Simulation summary

MoVNbSi$_{2}$ (space group Cmmm, #65)
functional: LAK
remark: doubtful: it includes the strain energy of another functional's geometry
energy of mixing from Nb2MoSi2 and V2MoSi2 in the P4/mbm structure: 22.22 meV/atom

Nb3VMo2Si4 (space group Amm2)
functional: r2SCAN-L
remark: doubtful: it includes the strain energy of another functional's geometry
energy of mixing from Nb2MoSi2 and V2MoSi2 in the P4/mbm structure: 12.82 meV/atom